Crystal & Symmetry & Functional & 400–700 nm absorption cross section per volume of a sphere in water in the small-particle limit [μm²/μm³] & 700–1350 nm absorption cross section per volume of a sphere in water in the small-particle limit [μm²/μm³] \\
\hline
AgPt$_{2}$Ca$_{3}$ & P4/mmm & r²SCAN & 34 & 3.9 \\
SnCu$_{4}$Ca$_{2}$Sb$_{3}$ & P$\bar{4}$m2 & r²SCAN & 12 & 8.1 \\
YLa$_{2}$As$_{3}$ & I4/mmm & r2SCAN+rVV10 & 10 & 4.3 \\
Pd$_{2}$SrBa$_{2}$ & P4/mbm & r²SCAN & 23 & 7.2 \\
Zn$_{5}$Zr$_{3}$ & Amm2 & r²SCAN & 14 & 4.3 \\
AlGaAu$_{5}$ & Imma & r²SCAN & 18 & 2.1 \\
CuPtLa$_{2}$As$_{2}$O$_{2}$ & P$\bar{4}$m2 & r²SCAN & 7.3 & 16 \\
Al$_{3}$Ca$_{2}$Si & R$\bar{3}$m & r²SCAN & 15 & 5.0 \\